{"formula": "rock-salt gallium(III) nitride", "sg": "Fm3̄m, no. 225", "xc": "DFT-PBEsol", "remark": "doubtful: it includes the strain energy of another functional's geometry", "energy relative to the wurtzite structure [meV/atom]": 437.9}